| formula | theory | Hill-averaged shear modulus GH [GPa] | modulus of elasticity (Hill average) [GPa] | C11 [GPa] | C12 [GPa] | C44 [GPa] | Poisson's ratio (Voigt–Reuss–Hill average) | measured |
|---|---|---|---|---|---|---|---|---|
| rocksalt SnS | r2SCAN | 34.21 | 86.52 | 149.4 | 17.11 | 21.27 | 0.264 | SnS (Pnma): shear modulus 14.5 GPa (ultrasonic pulse echo), Young's modulus 39.6 GPa (ultrasonic pulse echo), Poisson's ratio 0.37 (ultrasonic pulse echo) |